DFT results

| Compound | Symmetry | Theory | G0W0 ionization potential [eV] | EA (G0W0, most stable surface) [eV] |
|---|---|---|---|---|
| RbYO2 (10-14) surface | No. 166 | band alignment in G0W0 (on r2SCAN's bands) | 5.40 | -0.63 |